Computed values

reaction Ru(CH3)Cp(CO)2(g) + 7 O2(g) → Ru(s) + 8 CO2(g) + 4 H2(g)
functional: RPBE//rev-vdW-DF2
remark: this method missed its lab check, putting depositions too far uphill
ZPE-uncorrected reaction energy (electronic energies only): -28.14 eV
reaction free energy at 200 °C with each gas at 1 bar: -30.54 eV
reaction free energy at 300 °C with each gas at 1 bar: -30.94 eV
reaction free energy at 400 °C with each gas at 1 bar: -31.35 eV

net reaction MoBr4(gas) + 2 CH3CH(CH3)OH(gas) → Mo(solid) + 2 CH3C(CH3)O(gas) + 4 HBr(gas)
functional: optB88-vdW//rev-vdW-DF2
remark: this method missed its lab check, putting depositions too far uphill
ZPE-uncorrected reaction energy (electronic energies only): 2.55 eV
reaction free energy at 200 °C with each gas at 1 bar: 0.02 eV
reaction free energy at 300 °C with each gas at 1 bar: -0.40 eV
reaction free energy at 400 °C with each gas at 1 bar: -0.82 eV

the reaction Rh(Me-amd)(CO)2(g) + 13/2 H2O2(g) → Rh(s) + 4 CO2(g) + 2 HCN(g) + 3 H2(g) + 7 H2O(g), Me-amd: N,N'-dimethylacetamidinate
functional: RPBE//rev-vdW-DF2
remark: this method missed its lab check, putting depositions too far uphill
ZPE-uncorrected reaction energy (electronic energies only): -18.04 eV
reaction free energy at 200 °C with each gas at 1 bar: -24.10 eV
reaction free energy at 300 °C with each gas at 1 bar: -25.18 eV
reaction free energy at 400 °C with each gas at 1 bar: -26.26 eV

reaction Ir(CH2CHCH2)3(g) + 21 O3(g) → Ir(s) + 9 CO2(g) + 9/2 H2(g) + 21 O2(g) + 3 H2O(g)
functional: rev-vdW-DF2
remark: this method missed its lab check, putting depositions too far uphill
ZPE-uncorrected reaction energy (electronic energies only): -71.40 eV
reaction free energy at 200 °C with each gas at 1 bar: -82.01 eV
reaction free energy at 300 °C with each gas at 1 bar: -84.14 eV
reaction free energy at 400 °C with each gas at 1 bar: -86.23 eV

the reaction 2 CoCp(CO)2(g) + 9 AlH3(N(CH3)3)(g) → Co2Al9(s) + 2 CpH(g) + 9 N(CH3)3(g) + 4 CO(g) + 25/2 H2(g)
functional: r²SCAN+rVV10//rev-vdW-DF2
remark: this method missed its lab check, putting depositions too far uphill
ZPE-uncorrected reaction energy (electronic energies only): 0.54 eV
reaction free energy at 200 °C with each gas at 1 bar: -9.75 eV
reaction free energy at 300 °C with each gas at 1 bar: -11.76 eV
reaction free energy at 400 °C with each gas at 1 bar: -13.76 eV

reaction 5 Rh(acac)(CO)2(g) + 3 SiHCl3(g) + 11/2 H2(g) → Rh5Si3(s) + 5 CH3CCH(g) + 5 CH2CO(g) + 10 CO(g) + 9 HCl(g) + 5 H2O(g), acac: acetylacetonate
functional: optB88-vdW//rev-vdW-DF2
remark: this method missed its lab check, putting depositions too far uphill
ZPE-uncorrected reaction energy (electronic energies only): 23.95 eV
reaction free energy at 200 °C with each gas at 1 bar: 7.20 eV
reaction free energy at 300 °C with each gas at 1 bar: 3.97 eV
reaction free energy at 400 °C with each gas at 1 bar: 0.79 eV